[r2SCAN + SOC] AlInS5Sr2 (space group Cmc21, no. 36), holes: S at carrier concentration 1e+18 cm⁻³ and T = 600 K = 748 μV/K, S at carrier concentration 1e+19 cm⁻³ and T = 600 K = 550 μV/K, S at carrier concentration 1e+20 cm⁻³ and T = 600 K = 355 μV/K, S at carrier concentration 1e+21 cm⁻³ and T = 600 K = 178 μV/K
[r2SCAN + SOC] ordered ZnSn0.5Ge0.5P2 (space group I-4, no. 82), holes: S at carrier concentration 1e+18 cm⁻³ and T = 900 K = 682 μV/K, S at carrier concentration 1e+19 cm⁻³ and T = 900 K = 485 μV/K, S at carrier concentration 1e+20 cm⁻³ and T = 900 K = 290 μV/K, S at carrier concentration 1e+21 cm⁻³ and T = 900 K = 118 μV/K
[r2SCAN meta-GGA] B2CrIr5Sc2 (space group P4/mbm, no. 127): Sc c-axis RMS displacement at 298 K = 0.059 angstrom, u_rms of Sc perpendicular to c at 298 K = 0.072 angstrom, Cr c-axis RMS displacement at 298 K = 0.064 angstrom, u_rms of Cr perpendicular to c at 298 K = 0.058 angstrom, Ir c-axis RMS displacement at 298 K = 0.061 angstrom, u_rms of Ir perpendicular to c at 298 K = 0.054 angstrom
[r2SCAN+rVV10] PbFCl-type lead fluoride iodide: rms vibrational amplitude of lead along a single axis at T = 298 K = 0.145 angstrom, rms vibrational amplitude of iodine along a single axis at T = 298 K = 0.138 angstrom, rms vibrational amplitude of fluorine along a single axis at T = 298 K = 0.143 angstrom